Computed values

Task: estimate the r²SCAN result for an O atom (bonded to 3 In and 1 Zn; 2.71 Å from the defect) at an O vacancy holding one H (charge -1; as H on metal; the missing O was bonded to 2 In, 1 Ga and 1 Zn; nearest metals Zn at 2.0 Å, Ga at 2.1 Å, In at 2.3 Å, In at 2.5 Å and In at 3.2 Å) in amorphous 3:1:1 indium-gallium-zinc oxide (remark: such values missed their lab check; a learned potential made the glass; it may ionize in a larger cell; metals trap two of the electrons, and in HSE06 such forms are almost never as stable as charge +1).
Answer: quadrupole coupling C_Q of ¹⁷O 3.06 MHz and field-gradient asymmetry η 0.46